Simulation summary

1. MgZn3S4 (space group Pmm2, orthorhombic), Se at the S position (next to 2 Mg and 2 Zn), 1 in 16: r2SCAN substitution energy 0.42 eV